Task: estimate the DFT (r2SCAN) result for Bi$_2$Ga$_2$Au$_3$ (C2/m, monoclinic).
Answer: elastic modulus c$_{46}$ -3.2 GPa

Q: What does DFT (r2SCAN) give for BaTaRuAs2 (I-4m2)?
A: The elastic modulus c$_{11}$ is 133 GPa, the elastic modulus c$_{12}$ is 82.5 GPa, the elastic modulus c$_{13}$ is 62.7 GPa, the elastic modulus c$_{33}$ is 112 GPa, the elastic modulus c$_{44}$ is 19.4 GPa and the elastic modulus c$_{66}$ is 35.1 GPa.

Task: estimate the DFT (r2SCAN) result for GaZr$_2$Sb$_3$ (P$\bar{4}$m2, tetragonal).
Answer: elastic modulus c$_{11}$ 176 GPa, elastic modulus c$_{12}$ 59.0 GPa, elastic modulus c$_{13}$ 53.8 GPa, elastic modulus c$_{33}$ 192 GPa, elastic modulus c$_{44}$ 59.7 GPa and elastic modulus c$_{66}$ 98.6 GPa

Task: estimate the DFT (r2SCAN) result for BaZn2(BO3)2 (P212121).
Answer: elastic modulus c$_{44}$ 34.6 GPa, elastic modulus c$_{55}$ 24.9 GPa and elastic modulus c$_{66}$ 23.2 GPa

Task: estimate the DFT (r2SCAN) result for Ga$_2$SrAs$_2$ (P2/m, monoclinic).
Answer: elastic modulus c$_{46}$ 5.4 GPa

Q: What does DFT (r2SCAN) give for SrLaIr (P21/m)?
A: The elastic modulus c$_{11}$ is 59.7 GPa, the elastic modulus c$_{12}$ is 50.8 GPa, the elastic modulus c$_{13}$ is 23.8 GPa, the elastic modulus c$_{22}$ is 68.6 GPa, the elastic modulus c$_{23}$ is 22.2 GPa and the elastic modulus c$_{33}$ is 50.2 GPa.

Q: What does DFT (r2SCAN) give for Cu$_4$Y$_4$K$_2$Se$_9$ (C2/m, monoclinic)?
A: The elastic modulus c$_{11}$ is 79.1 GPa, the elastic modulus c$_{12}$ is 35.1 GPa, the elastic modulus c$_{13}$ is 29.5 GPa, the elastic modulus c$_{22}$ is 110 GPa, the elastic modulus c$_{23}$ is 20.6 GPa and the elastic modulus c$_{33}$ is 93.9 GPa.

Task: estimate the r²SCAN+rVV10 result for AgCoTe4 (C2/m).
Answer: elastic modulus c$_{46}$ 4.8 GPa

Task: estimate the DFT (r2SCAN) result for silver hexafluoroarsenate (R$\bar{3}$, rhombohedral).
Answer: elastic modulus c$_{11}$ 27.2 GPa, elastic modulus c$_{12}$ 8.8 GPa, elastic modulus c$_{13}$ 12.4 GPa, elastic modulus c$_{33}$ 27.4 GPa, elastic modulus c$_{44}$ 12.0 GPa and elastic modulus c$_{14}$ -5.6 GPa

Q: What does r²SCAN+rVV10 give for SrPdBi3 (Pmn21)?
A: The elastic modulus c$_{11}$ is 76.0 GPa, the elastic modulus c$_{12}$ is 48.9 GPa, the elastic modulus c$_{13}$ is 45.6 GPa, the elastic modulus c$_{22}$ is 68.6 GPa, the elastic modulus c$_{23}$ is 45.9 GPa and the elastic modulus c$_{33}$ is 85.7 GPa.

Task: estimate the DFT (r2SCAN) result for Ga$_4$RhNi$_3$ (R3, rhombohedral).
Answer: elastic modulus c$_{11}$ 240 GPa, elastic modulus c$_{12}$ 126 GPa, elastic modulus c$_{13}$ 139 GPa, elastic modulus c$_{33}$ 237 GPa, elastic modulus c$_{44}$ 57.6 GPa and elastic modulus c$_{14}$ 2.1 GPa

Task: estimate the DFT (r2SCAN) result for ZnGa7 (Fm-3m).
Answer: elastic modulus c$_{11}$ 66.0 GPa, elastic modulus c$_{12}$ 57.5 GPa and elastic modulus c$_{44}$ 7.5 GPa

Task: estimate the DFT (r2SCAN) result for Ag$_3$O$_8$C$_2$ (P2$_1$/c, monoclinic).
Answer: elastic modulus c$_{44}$ 25.6 GPa, elastic modulus c$_{55}$ 22.8 GPa, elastic modulus c$_{66}$ 18.9 GPa, elastic modulus c$_{15}$ 12.0 GPa, elastic modulus c$_{25}$ 8.0 GPa and elastic modulus c$_{35}$ 4.8 GPa

Task: estimate the DFT (r2SCAN) result for InAgBa (C2/m, monoclinic).
Answer: elastic modulus c$_{46}$ 4.3 GPa

Task: estimate the r²SCAN+rVV10 result for BeBrCl (Ima2, orthorhombic).
Answer: elastic modulus c$_{44}$ 8.8 GPa, elastic modulus c$_{55}$ 7.6 GPa and elastic modulus c$_{66}$ 6.0 GPa

Task: estimate the DFT (r2SCAN) result for Nb$_3$ScBi$_6$O$_{18}$ (P1, triclinic).
Answer: elastic modulus c$_{44}$ 47.2 GPa, elastic modulus c$_{55}$ 59.5 GPa, elastic modulus c$_{66}$ 47.4 GPa, elastic modulus c$_{14}$ 0.3 GPa, elastic modulus c$_{15}$ -0.5 GPa and elastic modulus c$_{16}$ 3.9 GPa

Q: What does DFT (r2SCAN) give for Al$_3$Co$_7$ (C2/m, monoclinic)?
A: The elastic modulus c$_{46}$ is -27.0 GPa.

Q: What does r²SCAN+U give for SnFe$_2$BiO$_6$ (P1, triclinic)?
A: The elastic modulus c$_{45}$ is -2.0 GPa, the elastic modulus c$_{46}$ is -10.5 GPa and the elastic modulus c$_{56}$ is 1.0 GPa.

Task: estimate the DFT (r2SCAN) result for ZnIrSc$_3$ (Cmcm, orthorhombic).
Answer: elastic modulus c$_{11}$ 169 GPa, elastic modulus c$_{12}$ 67.4 GPa, elastic modulus c$_{13}$ 59.8 GPa, elastic modulus c$_{22}$ 120 GPa, elastic modulus c$_{23}$ 69.0 GPa and elastic modulus c$_{33}$ 169 GPa

Task: estimate the DFT (r2SCAN) result for Ca2YBiO6 (R-3).
Answer: elastic modulus c$_{15}$ -5.2 GPa

Q: What does DFT (r2SCAN) give for Ag$_4$P$_3$Se$_4$ (P$\bar{1}$, triclinic)?
A: The elastic modulus c$_{24}$ is -3.6 GPa, the elastic modulus c$_{25}$ is -3.1 GPa, the elastic modulus c$_{26}$ is 2.8 GPa, the elastic modulus c$_{34}$ is -6.4 GPa, the elastic modulus c$_{35}$ is -8.0 GPa and the elastic modulus c$_{36}$ is -0.6 GPa.

Task: estimate the r²SCAN+U+rVV10 result for MnSb$_2$F$_8$ (C2/m, monoclinic).
Answer: elastic modulus c$_{11}$ 59.6 GPa, elastic modulus c$_{12}$ 12.6 GPa, elastic modulus c$_{13}$ 30.7 GPa, elastic modulus c$_{22}$ 131 GPa, elastic modulus c$_{23}$ 25.6 GPa and elastic modulus c$_{33}$ 50.1 GPa

Task: estimate the DFT (r2SCAN) result for InZnDy (P6$_3$/mmc, hexagonal).
Answer: elastic modulus c$_{11}$ 157 GPa, elastic modulus c$_{12}$ 46.2 GPa, elastic modulus c$_{13}$ 44.3 GPa, elastic modulus c$_{33}$ 91.5 GPa and elastic modulus c$_{44}$ 58.6 GPa

Q: What does DFT (r2SCAN) give for InZnNb$_4$C$_2$ (P$\bar{6}$m2, hexagonal)?
A: The elastic modulus c$_{11}$ is 320 GPa, the elastic modulus c$_{12}$ is 91.3 GPa, the elastic modulus c$_{13}$ is 109 GPa, the elastic modulus c$_{33}$ is 265 GPa and the elastic modulus c$_{44}$ is 104 GPa.

Q: What does r²SCAN+rVV10 give for BiLa$_4$As$_2$P (P2/m, monoclinic)?
A: The elastic modulus c$_{46}$ is 18.3 GPa.

Q: What does r²SCAN+U+rVV10 give for VAl$_2$Cl$_8$ (C2/c, monoclinic)?
A: The elastic modulus c$_{46}$ is -3.6 GPa.

Q: What does r²SCAN+U give for Ba5Sm8Mn4O21 (I4/m)?
A: The elastic modulus c$_{11}$ is 200 GPa, the elastic modulus c$_{12}$ is 75.3 GPa, the elastic modulus c$_{13}$ is 69.6 GPa, the elastic modulus c$_{33}$ is 253 GPa, the elastic modulus c$_{44}$ is 46.0 GPa and the elastic modulus c$_{66}$ is 53.7 GPa.

Q: What does r²SCAN+rVV10 give for C$_{10}$H$_8$MnN$_{14}$ (P$\bar{1}$, triclinic)?
A: The elastic modulus c$_{45}$ is 0.2 GPa, the elastic modulus c$_{46}$ is -0.5 GPa and the elastic modulus c$_{56}$ is -1.1 GPa.

Task: estimate the DFT (r2SCAN) result for LaSc2S3 (P-3m1).
Answer: elastic modulus c$_{11}$ 155 GPa, elastic modulus c$_{12}$ 52.0 GPa, elastic modulus c$_{13}$ 76.7 GPa, elastic modulus c$_{33}$ 141 GPa, elastic modulus c$_{44}$ 78.3 GPa and elastic modulus c$_{14}$ 28.1 GPa

Task: estimate the r²SCAN+rVV10 result for C$_8$H$_{15}$NO$_2$ (P$\bar{1}$, triclinic).
Answer: elastic modulus c$_{44}$ 10.1 GPa, elastic modulus c$_{55}$ 6.3 GPa, elastic modulus c$_{66}$ 7.2 GPa, elastic modulus c$_{14}$ 4.0 GPa, elastic modulus c$_{15}$ 1.4 GPa and elastic modulus c$_{16}$ -1.7 GPa

Q: What does DFT (r2SCAN) give for Ga$_2$Cu$_4$Y$_3$ (C2/m, monoclinic)?
A: The elastic modulus c$_{44}$ is 41.3 GPa, the elastic modulus c$_{55}$ is 29.9 GPa, the elastic modulus c$_{66}$ is 37.9 GPa, the elastic modulus c$_{15}$ is -8.7 GPa, the elastic modulus c$_{25}$ is -9.1 GPa and the elastic modulus c$_{35}$ is -19.8 GPa.

Task: estimate the DFT (r2SCAN) result for Sc4Mg5Ni2 (P2/m).
Answer: elastic modulus c$_{11}$ 87.3 GPa, elastic modulus c$_{12}$ 31.4 GPa, elastic modulus c$_{13}$ 27.9 GPa, elastic modulus c$_{22}$ 85.7 GPa, elastic modulus c$_{23}$ 34.1 GPa and elastic modulus c$_{33}$ 113 GPa